{"formula": "tetragonal TiNb2Al2", "sg": "P4/mbm", "case": "titanium-site molybdenum, 1/6 substitution", "xc": "DFT (r2SCAN)", "substitutional energy [eV]": 0.33}
{"formula": "orthorhombic TiSiO4 (010) surface", "sg": "Cmmm", "case": "film 12.6 angstroms in thickness", "xc": "DFT (r2SCAN)", "mean nearest-neighbor separation [Å]": 1.802, "vertical distance between the film's topmost and bottommost nuclei [Å]": 11.95, "minimum atomic pair distance r_min [Å]": 1.693}
{"formula": "orthorhombic AgCu5 (010) surface", "sg": "Amm2", "case": "film 5.3 angstroms in thickness", "xc": "DFT (r2SCAN)", "E_vac − EF [eV]": 4.41}
{"formula": "monoclinic CoNiInSb (100) surface", "sg": "P21", "case": "film 14.6 angstroms in thickness", "xc": "DFT (LDA)", "E_vac − EF [eV]": 4.62}
{"formula": "orthorhombic IrSi", "xc": "hybrid DFT (HSE06)", "density of states within about 0.2 eV of the Fermi energy [states/eV per atom]": 0.286}
{"formula": "hexagonal InGaSe2", "sg": "P-6m2", "case": "gallium-site magnesium (next to 1 In and 3 Se), 1/12 substitution", "xc": "r²SCAN+D3(BJ)", "remark": "doubtful: the moment doesn't fit the electron count, so bands are partly filled on this k-mesh", "net spin magnetisation per cell [μ_B]": 0.778, "largest atomic spin magnetic moment [μ_B]": 0.098}
{"formula": "CaMgIn", "sg": "P4/nmm", "case": "(100) surface, 13.4 Å film", "xc": "hybrid DFT (HSE06)", "E_vac − EF [eV]": 3.21}
{"formula": "trigonal InSnCrF6", "sg": "P3", "case": "two-dimensional crystal, number of layers: 2", "xc": "HSEsol", "largest atomic spin magnetic moment [μ_B]": 2.875}